formula	space group	method	states at the Fermi level [per eV per atom]
CaMgAuZn	F-43m	r²SCAN	0.48
Ca3Mg11	Immm	r²SCAN	0.57
Mo2RuPd	I4/mmm	r²SCAN	0.51
TaCuSi	Imma	r²SCAN	0.12